{"compound": "cobalt metal (Co)", "space_group": "Fm-3m, #225", "system": "atomic carbon adsorbed on the (111) surface, (332) vicinal, no reconstruction, step B (close-packed, triangular microfacet), 11.3 Å terraces, 1 C/7.3 Å of step", "method": "DFT-PBEsol", "remark": "the same calculation in r2SCAN+rVV10 missed its lab check", "step binding energy (most stable step site vs. most stable terrace site, positive if the step is favored) [eV]": 0.50, "change in step energy per unit length on moving C from the terrace to the step [meV/Å]": -69, "log10 of the step-to-terrace site occupancy ratio (most stable site of each, dilute Boltzmann estimate at 25 °C)": 8.5, "log10 of the step-to-terrace site occupancy ratio (most stable site of each, dilute Boltzmann estimate at 200 °C)": 5.4, "log10 of the step-to-terrace site occupancy ratio (most stable site of each, dilute Boltzmann estimate at 400 °C)": 3.8}
{"compound": "Cu", "space_group": "Fm-3m", "system": "adsorbed atomic Br on the (111) surface, unreconstructed, with the A step (close-packed, with a square microfacet), on the vicinal (557) surface with terraces 12.4 Å wide, one Br per 7.6 Å of step", "method": "r2SCAN+rVV10 on rescaled PBEsol geometries", "remark": "this method missed its lab check", "step binding energy (most stable step site vs. most stable terrace site, positive if the step is favored) [eV]": 0.26, "change in step energy per unit length on moving Br from the terrace to the step [meV/Å]": -34, "log10 of the step-to-terrace site occupancy ratio (most stable site of each, dilute Boltzmann estimate at 25 °C)": 4.4, "log10 of the step-to-terrace site occupancy ratio (most stable site of each, dilute Boltzmann estimate at 200 °C)": 2.8, "log10 of the step-to-terrace site occupancy ratio (most stable site of each, dilute Boltzmann estimate at 400 °C)": 2.0}